{"formula": "PbGeO2Te", "sg": "I4mm", "xc": "PBEsol", "V/N [Å3/atom]": 18.0}